monoclinic Ba4MgAgSn4 in Cm, no. 8 / DFT-PBEsol / atomic volume: 33 Å3/atom
rhombohedral Te3As4 in R-3m, no. 166 / SCAN+rVV10 / atomic volume: 25 Å3/atom
orthorhombic Ga2AlAs3 in Cmc2_1, no. 36, ordered Cmc21 structure with 44% unlike-atom pairs / DFT-PBEsol / atomic volume: 23 Å3/atom
rhombohedral SrTiH4 in R-3m, no. 166, pressure: 4 GPa / vdW-DF3-opt2 / atomic volume: 10 Å3/atom